Simulation summary

Mg2Al4Si5O18 (Cccm), Li on Mg's site by r2SCAN with HSE06 band edges (remark: further charges may be stable) => zero-phonon energy for electron capture at a centre of charge 0 4.86 eV, Franck–Condon shift for electron capture at charge 0 1.47 eV, average phonon energy for electron capture in charge state 0 83 meV, lower bound on the electron–phonon coupling strength (Huang–Rhys S) for electron capture at defect charge 0 17.6, classical barrier height E_b for radiationless electron capture at defect charge 0 1.96 eV, peak emission energy E_em for electron capture at charge 0 (if radiative) 3.39 eV
Ti2MnGa (P4/mmm), (101) surface, ending in half a plane of Mn over Ti by DFT-r2SCAN => work function 4.02 eV
MgxZn1−xWO4 (x = 0.75) (#13), random alloy by DFT-HSE06 => band gap from the valence band maximum to the conduction band edge near k = (0.26, 0.36, −0.25) 4.96 eV, E_g to the CB edge at Γ 5.02 eV, band gap from the valence band maximum to the conduction band edge near k = (0.4, 0.29, 0.11) 5.04 eV, band gap from the valence band maximum to the conduction band edge near k = (0.24, 0.5, 0.39) 5.09 eV, band gap from the valence band maximum to the conduction band edge near k = (0.01, 0.17, 0.28) 5.15 eV
Ca2SiB2O7 (#113), boron on the silicon site, in the growth that favours it most by r2SCAN with HSE06 band edges (remark: further charges may be stable) => defect formation energy at mid-gap -0.52 eV
Gd0.667Y2.333GaO6 (#36), random alloy by DFT-r2SCAN => site-averaged size of the atomic-sphere spin moment on gadolinium 6.84 μB
Cu2MgSiSeS3 (#8), sulfur-site vacancy, site 2a at 0.89 0 0.73, in the growth that favours it most by r2SCAN with HSE06 band edges (remark: further charges may be stable) => defect formation energy at mid-gap 2.38 eV
GaAl2Sb3 (Cc), Si on Al's site, site 4a at -0.0 0.25 0.5, in the growth that favours it most by r2SCAN+rVV10 with HSE06 band edges => defect formation energy at mid-gap 0.91 eV
CuBS2 (I-42d), interstitial Cu by DD-RSH-CAM => trap level E_t − E_v (+1/-1) 2.61 eV, trap depth E_c − E_t (+1/-1) 0.51 eV
α-quartz SiO2 (#154), hydrogen–boron complex (H_i–B_Si) by DFT-HSE06 (remark: shallow levels aren't counted) => upper limit of the stable charge-state range 1 e
potassium copper niobium selenide (KCu2NbSe4) (#40), copper-site vacancy, site 4b at 0.25 0.39 0.25 by r2SCAN+rVV10 with HSE06 band edges => trap level E_t − E_v (0/-1) 0.13 eV, trap depth E_c − E_t (0/-1) 2.08 eV
perovskite KMgF3, native fluorine interstitial by r2SCAN with HSE06 band edges => number of unpaired electrons in the 0 charge state 1, number of unpaired electrons in the -1 charge state 0.00
Na2BeB2O5 (#15), aluminum-on-beryllium substitution by r2SCAN with HSE06 band edges => zero-phonon line energy E_ZPL for capture of a hole by the defect with charge 0 5.89 eV, relaxation energy for hole capture in charge state 0 2.35 eV, average phonon energy ⟨ħω⟩ for hole trapping at a defect of charge 0 93 meV, Huang–Rhys factor (lower bound) for hole capture in the 0 charge state 25.3, classical activation energy for non-radiative capture of a hole by the defect with charge 0 1.33 eV, luminescence band maximum for radiative capture of a hole by the defect with charge 0 3.54 eV